2H-YCuO₂ in P6₃/mmc, no. 194, +1% biaxial strain parallel to (0001), zero out-of-plane strain by r2SCAN => strain-induced change in total energy 2.432 meV/atom, average of the two in-plane principal stresses (tension taken as positive) 2.493 GPa
Rb4ClBr3 in Pm-3m, -1.2% uniaxial strain along [110] by r2SCAN => strain-induced change in total energy 0.245 meV/atom, uniaxial stress (tension positive) -0.163 GPa
wurtzite BeO, +1.2% [11̄00] uniaxial strain by PBEsol => strain-induced change in total energy 1.069 meV/atom, uniaxial stress (tension positive) 4.638 GPa
hexagonal diamond Si, -1% [0001] uniaxial strain by LDA => strain-induced change in total energy 1.275 meV/atom, uniaxial stress (tension positive) -2.093 GPa
indium sulfide In₂S₃ in Imm2, no. 44, -1% [100] uniaxial strain by PBEsol+D3(BJ) => strain-induced change in total energy 0.564 meV/atom, uniaxial stress (tension positive) -0.617 GPa
rock-salt TiN, (111) biaxial strain, ε = +2% by MEAM (force field) => strain-induced change in total energy 13.91 meV/atom, average of the two in-plane principal stresses (tension taken as positive) 11.24 GPa
Cd1 Hg1 S1 Se3 Zn2 in Cm, no. 8, (001) biaxial strain, ε = -0.75% by r2SCAN => strain-induced change in total energy 0.660 meV/atom, average of the two in-plane principal stresses (tension taken as positive) -0.572 GPa
hafnium zirconium platinum selenide HfZrPtSe₆ in P3m1, no. 156, strained +2.25% in shear between [112̄0] and [11̄00] by optB88-vdW => strain-induced change in total energy 1.777 meV/atom, shear stress component 1.042 GPa
InAlSb2 in P3m1, +3% biaxial strain in the (11-20) plane by PBEsol => strain-induced change in total energy 15.89 meV/atom, average of the two in-plane principal stresses (tension taken as positive) 2.614 GPa
indium aluminum selenide In₃AlSe₆ in R3, no. 146, (0001) biaxial strain, ε = -0.75% by SevenNet-0 (machine-learned potential) => strain-induced change in total energy 0.671 meV/atom, average of the two in-plane principal stresses (tension taken as positive) -0.593 GPa
Al2 As1 In2 P3 in P4̄m2, no. 115, -1.5% [110] uniaxial strain by PET-MAD-S 1.6 (machine-learned potential) => strain-induced change in total energy 1.001 meV/atom, uniaxial stress (tension positive) -0.924 GPa
Ba1 N2 Si1 in I4̄2d, no. 122, (110) biaxial strain, ε = +0.8% by PET-OMat-S (machine-learned potential) => strain-induced change in total energy 0.818 meV/atom, average of the two in-plane principal stresses (tension taken as positive) 1.129 GPa